Computed values

According to DFT-r2SCAN, Gd3Pt [Pnma] has a bulk modulus of 53 GPa.
According to DFT-r2SCAN, the (011) surface of Y5Se3 [Pnma] has a work function of 3.11 eV.
At the DFT-r2SCAN level, the (010) surface of KBaNi4P4 [Cmmm] shows an adsorption energy of O by r2SCAN of -1.30 eV, an adsorption energy of C by r2SCAN of 3.05 eV and an adsorption energy of C less that of O by r2SCAN of 4.35 eV.
At the r²SCAN+D4 level, As2Te [P-3m1] shows a bulk modulus of 38 GPa.
According to r²SCAN+U, Mn<sub>3</sub>Lu<sub>2</sub>Sb<sub>3</sub>O<sub>14</sub> [C2/m] (remark: the magnetic order is undecided) has a net moment of 0.18 μB per atom.
At the DFT-r2SCAN level, Ti<sub>4</sub>Mg<sub>2</sub>O<sub>9</sub> [P-3c1] (remark: the magnetic order is undecided) shows a net moment of 0.13 μB per atom.
According to r²SCAN+rVV10, MoZrN [P4/nmm] has a computed band gap of 0.00 eV.
According to DFT-r2SCAN, GaCaGe [P6<sub>3</sub>/mmc] has an energy of formation of -0.62 eV per atom.